When Sn3GeTe4 [P2/c] (+3% uniaxial strain along [001], other dimensions held) is calculated with DFT (PBEsol), the reflectance at 589 nm is 76.30 %, the refractive index at 589 nm is 2.920, the extinction coefficient at 589 nm is 5.823, the refractive index at 193 nm is 1.433 and the extinction coefficient at 193 nm is 2.079.
We ran TASK on AgW3O8 [C2/m] and found that its reflectance at 589 nm is 21.30 %, its refractive index at 589 nm is 1.293, its extinction coefficient at 589 nm is 1.146, its refractive index at 193 nm is 1.861 and its extinction coefficient at 193 nm is 0.885.
We ran rev-vdW-DF2 on VZrHfSe6 [R3] and found that its reflectance at 589 nm is 34.82 %, its refractive index at 589 nm is 2.725, its extinction coefficient at 589 nm is 1.687, its refractive index at 193 nm is 1.865 and its extinction coefficient at 193 nm is 1.595.
We ran DFT (PBEsol) on IrFeSc4 [P4/mmm] and found that its reflectance at 589 nm is 48.54 %, its refractive index at 589 nm is 2.843, its extinction coefficient at 589 nm is 2.707, its refractive index at 193 nm is 0.887 and its extinction coefficient at 193 nm is 2.180.
When GeCl3 [R-3] (pressurized to 4 GPa) is calculated with GW (G₀W₀@HSE06) (remark: doubtful: the result may owe much to the strain of another method's geometry), the reflectance at 589 nm is 8.130 %, the refractive index at 589 nm is 1.798, the refractive index at 193 nm is 2.147 and the extinction coefficient at 193 nm is 0.000.
When Al4TiIr3 [P2/m] (lattice parameters set to Ir3CuAl4 values) is calculated with r2SCAN meta-GGA, the reflectance at 589 nm is 50.91 %, the refractive index at 589 nm is 3.349, the extinction coefficient at 589 nm is 2.894, the refractive index at 193 nm is 1.986 and the extinction coefficient at 193 nm is 2.088.
We ran r2SCAN meta-GGA on PtNi [Amm2] (+1% axial strain along [001] at fixed cross-section) and found that its reflectance at 589 nm is 67.64 %, its refractive index at 589 nm is 2.569, its extinction coefficient at 589 nm is 4.361, its refractive index at 193 nm is 1.297 and its extinction coefficient at 193 nm is 1.610.
When MnMg7O8 [P4/mmm] (+1% axial strain along [110] at fixed cross-section) is calculated with DFT (PBEsol), the reflectance at 589 nm is 9.750 %, the refractive index at 589 nm is 1.908, the extinction coefficient at 589 nm is 0.002, the refractive index at 193 nm is 2.006 and the extinction coefficient at 193 nm is 0.497.
We ran HSE06+BSE on Sn2PbSrO6 [I-42m] (ε_biax = +3% in the (100) plane) and found that its reflectance at 589 nm is 16.77 % and its refractive index at 589 nm is 2.387.
We ran DFT (PBEsol) on Y4PSe2O [P2/m] and found that its reflectance at 589 nm is 27.43 %, its refractive index at 589 nm is 1.776, its extinction coefficient at 589 nm is 1.444, its refractive index at 193 nm is 2.016 and its extinction coefficient at 193 nm is 1.931.
We ran r2SCAN meta-GGA on In5CoY [P4/mmm] and found that its reflectance at 589 nm is 64.12 %, its refractive index at 589 nm is 4.138, its extinction coefficient at 589 nm is 4.442, its refractive index at 193 nm is 0.806 and its extinction coefficient at 193 nm is 2.294.
We ran B1WC on 18R-ZnS [R3m] and found that its reflectance at 589 nm is 17.62 %, its refractive index at 589 nm is 2.447, its refractive index at 193 nm is 3.207 and its extinction coefficient at 193 nm is 1.145. When ZnS (zincblende, F-43m) is measured, the refractive index is 2.26 (at 3000 nm).
We ran DFT (PBEsol) on Al3BNP3 [Cm] (+1% biaxial strain in the (010) plane) and found that its reflectance at 589 nm is 32.66 %, its refractive index at 589 nm is 3.638, its extinction coefficient at 589 nm is 0.312, its refractive index at 193 nm is 1.703 and its extinction coefficient at 193 nm is 2.707.
When CuAgCl6 [R-3] (pressurized to 1.5 GPa) is calculated with r2SCAN meta-GGA, the reflectance at 589 nm is 52.90 %, the refractive index at 589 nm is 1.406, the extinction coefficient at 589 nm is 2.480, the refractive index at 193 nm is 1.791 and the extinction coefficient at 193 nm is 0.142.
When AgTa [Pm-3m] is calculated with DFT (PBEsol), the reflectance at 589 nm is 54.80 %, the refractive index at 589 nm is 2.388, the extinction coefficient at 589 nm is 3.107, the refractive index at 193 nm is 2.150 and the extinction coefficient at 193 nm is 2.477.
When NiCo2Nb3Si3 [P3m1] is calculated with DFT (PBEsol), the reflectance at 589 nm is 53.20 %, the refractive index at 589 nm is 4.865, the extinction coefficient at 589 nm is 2.679, the refractive index at 193 nm is 1.446 and the extinction coefficient at 193 nm is 2.623.
We ran DFT (PBEsol) on Ga2Nb2ZrHf [I4mm] and found that its reflectance at 589 nm is 51.24 %, its refractive index at 589 nm is 3.114, its extinction coefficient at 589 nm is 2.936, its refractive index at 193 nm is 1.872 and its extinction coefficient at 193 nm is 2.225.
We ran DFT (PBEsol) on In5AgNi3 [I-4m2] and found that its reflectance at 589 nm is 56.39 %, its refractive index at 589 nm is 2.532, its extinction coefficient at 589 nm is 3.279, its refractive index at 193 nm is 0.777 and its extinction coefficient at 193 nm is 1.867.
We ran r2SCAN meta-GGA on FeCaSb2O6 [R3] and found that its reflectance at 589 nm is 13.89 %, its refractive index at 589 nm is 2.164, its extinction coefficient at 589 nm is 0.203, its refractive index at 193 nm is 2.134 and its extinction coefficient at 193 nm is 0.959.
When RuNb2 [I4/mcm] is calculated with r2SCAN meta-GGA, the reflectance at 589 nm is 62.03 %, the refractive index at 589 nm is 3.727, the extinction coefficient at 589 nm is 4.114, the refractive index at 193 nm is 1.262 and the extinction coefficient at 193 nm is 2.752.
We ran r2SCAN meta-GGA on CoIrLu2 [P4/mmm] (pressurized to 5 GPa) and found that its reflectance at 589 nm is 48.88 %, its refractive index at 589 nm is 2.899, its extinction coefficient at 589 nm is 2.735, its refractive index at 193 nm is 1.749 and its extinction coefficient at 193 nm is 2.268.
We ran mTASK on BiInSb2S3Te3 [Pm] and found that its reflectance at 589 nm is 44.26 %, its refractive index at 589 nm is 4.612, its extinction coefficient at 589 nm is 1.266, its refractive index at 193 nm is 0.895 and its extinction coefficient at 193 nm is 1.655.
When Cd3SnF2 [Cmcm] (at 1 GPa) is calculated with r2SCAN meta-GGA, the reflectance at 589 nm is 56.99 %, the refractive index at 589 nm is 1.821, the extinction coefficient at 589 nm is 2.996, the refractive index at 193 nm is 0.728 and the extinction coefficient at 193 nm is 1.332.
We ran DFT (PBEsol) on BiHg3I3 [Pm] and found that its reflectance at 589 nm is 34.87 %, its refractive index at 589 nm is 3.189, its extinction coefficient at 589 nm is 1.427, its refractive index at 193 nm is 1.488 and its extinction coefficient at 193 nm is 1.724.
When PbRh2Cr [I4/mmm] is calculated with TM, the reflectance at 589 nm is 64.50 %, the refractive index at 589 nm is 3.657, the extinction coefficient at 589 nm is 4.417, the refractive index at 193 nm is 1.672 and the extinction coefficient at 193 nm is 1.994.
When Sn2Os3Nb2 [R3m] (-3% axial strain along [0001] at fixed cross-section) is calculated with DFT (PBEsol), the reflectance at 589 nm is 55.75 %, the refractive index at 589 nm is 5.629, the extinction coefficient at 589 nm is 2.635, the refractive index at 193 nm is 1.514 and the extinction coefficient at 193 nm is 2.599.
When Mo2PrSi2C [P4/mmm] (ε_biax = -0.75% in the (001) plane) is calculated with r2SCAN meta-GGA, the reflectance at 589 nm is 52.43 %, the refractive index at 589 nm is 3.154, the extinction coefficient at 589 nm is 3.044, the refractive index at 193 nm is 1.861 and the extinction coefficient at 193 nm is 2.320.
We ran r2SCAN meta-GGA on D022 vanadium trialuminide [I4/mmm] and found that its reflectance at 589 nm is 53.73 %, its refractive index at 589 nm is 5.306, its extinction coefficient at 589 nm is 2.470, its refractive index at 193 nm is 1.073 and its extinction coefficient at 193 nm is 3.274.
When IrGe [Pnma] (pressurized to 12 GPa) is calculated with SOGGA, the reflectance at 589 nm is 42.78 %, the refractive index at 589 nm is 4.217, the extinction coefficient at 589 nm is 1.504, the refractive index at 193 nm is 2.795 and the extinction coefficient at 193 nm is 2.413.
When Fe3CoN4 [P-43m] is calculated with MVS, the reflectance at 589 nm is 68.42 %, the refractive index at 589 nm is 2.633, the extinction coefficient at 589 nm is 4.489, the refractive index at 193 nm is 1.229 and the extinction coefficient at 193 nm is 1.684.
We ran r2SCAN meta-GGA on V3CrC2N2 [P-6m2] and found that its reflectance at 589 nm is 52.59 %, its refractive index at 589 nm is 3.672, its extinction coefficient at 589 nm is 3.025, its refractive index at 193 nm is 2.338 and its extinction coefficient at 193 nm is 2.294.
We ran HSE06 hybrid DFT on 2H-WTe2 [P63/mmc] (-0.75% uniaxial strain along [11-20]) and found that its reflectance at 589 nm is 41.20 %, its refractive index at 589 nm is 4.383, its extinction coefficient at 589 nm is 0.916, its refractive index at 193 nm is 1.619 and its extinction coefficient at 193 nm is 2.509.